{"formula": "LaMn2Ge2", "sg": "I4/mmm", "xc": "DFT-r2SCAN", "mean on site force constant (La) [N/m]": 95, "mean on site force constant (Mn) [N/m]": 108, "mean on site force constant (Ge) [N/m]": 126}
{"formula": "BeSiAsP", "sg": "Cc", "xc": "DFT-r2SCAN", "strongest Raman line [cm-1]": 278, "strongest Raman line percent of area": 20, "strongest Raman line efficiency [×10⁻⁹ per cm per sr]": 1300, "total Raman efficiency [×10⁻⁹ per cm per sr]": 6400, "mean electronic permittivity": 9.19}
{"formula": "MgAs2O4", "sg": "P42/mbc", "case": "at 600 K", "xc": "DFT-r2SCAN", "lattice thermal conductivity [W/(m K)]": 3.4, "isotopically pure lattice thermal conductivity [W/(m K)]": 3.5, "lattice thermal conductivity in 100 nm grains [W/(m K)]": 2.8, "lattice thermal diffusivity [mm²/s]": 1.3, "isochoric heat capacity [MJ/(m³ K)]": 2.73, "heat capacity weighted anharmonic linewidth percent of frequency": 3.8}
{"formula": "BaBiO5As", "sg": "#2", "case": "conduction-band electrons", "xc": "r²SCAN + SOC", "Seebeck coefficient at 900 K (doping 1e+18 per cm³) [μV/K]": -726, "Seebeck coefficient at 900 K (doping 1e+19 per cm³) [μV/K]": -528, "Seebeck coefficient at 900 K (doping 1e+20 per cm³) [μV/K]": -331, "Seebeck coefficient at 900 K (doping 1e+21 per cm³) [μV/K]": -139}
{"formula": "ZnCaGe2O6", "sg": "#15", "xc": "DFT-r2SCAN", "rms displacement along one axis at 0 K (Ca) [Å]": 0.048, "rms displacement along one axis at 0 K (Zn) [Å]": 0.044, "rms displacement along one axis at 0 K (Ge) [Å]": 0.036, "rms displacement along one axis at 0 K (O) [Å]": 0.059}
{"formula": "barium dihydride (BaH2)", "sg": "#194", "case": "mobile holes (h⁺)", "xc": "HSE06 + SOC", "Seebeck coefficient at 300 K (doping 1e+18 per cm³) [μV/K]": 439, "Seebeck coefficient at 300 K (doping 1e+19 per cm³) [μV/K]": 244, "Seebeck coefficient at 300 K (doping 1e+20 per cm³) [μV/K]": 80, "Seebeck coefficient at 300 K (doping 1e+21 per cm³) [μV/K]": 23}
{"formula": "Ba2Sr2Bi2S (barium strontium bismuth sulfide)", "sg": "#139", "case": "mobile holes (h⁺)", "xc": "HSE06 + SOC", "highest power factor over relaxation time (300 K) [×10¹⁰ W/(m K² s)]": 6.5, "highest power factor over relaxation time (600 K) [×10¹⁰ W/(m K² s)]": 13, "highest power factor over relaxation time (900 K) [×10¹⁰ W/(m K² s)]": 18}
{"formula": "Cu3SbSe4", "sg": "I-42m", "xc": "DFT-r2SCAN", "rms displacement along one axis at 298 K (Cu) [Å]": 0.132, "rms displacement along one axis at 298 K (Sb) [Å]": 0.101, "rms displacement along one axis at 298 K (Se) [Å]": 0.109}
{"formula": "Tm-Pd-Sn compound TmPd2Sn", "sg": "#225", "xc": "DFT-r2SCAN", "resistivity at 300 K [μΩ cm]": 52.0}
{"formula": "BeSnAsP", "sg": "I212121", "xc": "DFT-r2SCAN", "mean on site force constant (Be) [N/m]": 123, "mean on site force constant (Sn) [N/m]": 188, "mean on site force constant (As) [N/m]": 171, "mean on site force constant (P) [N/m]": 174}
{"formula": "K3Rh(C2O4)2Cl2·4H2O", "sg": "#12", "case": "mobile holes (h⁺)", "xc": "HSE06 + SOC", "remark": "The holes are so heavy that they may hop rather than move in bands, which the calculation assumes", "highest power factor over relaxation time (300 K) [×10¹⁰ W/(m K² s)]": 3.5, "highest power factor over relaxation time (600 K) [×10¹⁰ W/(m K² s)]": 3.6, "highest power factor over relaxation time (900 K) [×10¹⁰ W/(m K² s)]": 4.3}
{"formula": "Ag2HgGeS4", "sg": "I-42m", "xc": "DFT-r2SCAN", "electronic permittivity": 7.87, "ionic permittivity": 6.21, "refractive index": 2.81, "birefringence": 0.071, "reflectance below the gap": 0.225, "electronic polarisability [Å³ per formula unit]": 30.8}
{"formula": "cesium metazirconate (Cs2ZrO3)", "sg": "#63", "xc": "DFT-r2SCAN", "highest phonon frequency [cm-1]": 725, "highest longitudinal phonon frequency at gamma [cm-1]": 725, "mean phonon frequency [cm-1]": 240, "Debye temperature of the mean phonon frequency [K]": 461, "widest phonon gap [cm-1]": 41, "zero point energy [meV/atom]": 44.6}
{"formula": "Y3RuO6 (yttrium ruthenium oxide)", "sg": "#148", "xc": "r²SCAN and HSE06", "strongest infrared line [cm-1]": 394, "strongest infrared line's intensity [km/mol]": 2971, "total infrared intensity [km/mol]": 8912, "highest polar longitudinal frequency [cm-1]": 662}
{"formula": "ErNi2Ge2 (erbium nickel germanide)", "sg": "#139", "xc": "DFT-r2SCAN", "plasma energy [eV]": 5.0, "root mean square Fermi speed [×10⁶ m/s]": 0.51, "states of both spins at Fermi level [per eV per atom]": 0.57, "electron phonon coupling lambda": 0.47, "transport electron phonon coupling": 0.50, "phonon energy below which half of the transport coupling lies [meV]": 11}
{"formula": "Fe-Pt compound Fe5Pt3", "sg": "#65", "xc": "DFT-PBEsol", "current weighted mean free path at 300 K [nm]": 30, "currents spin polarisation towards the majority [%]": 90}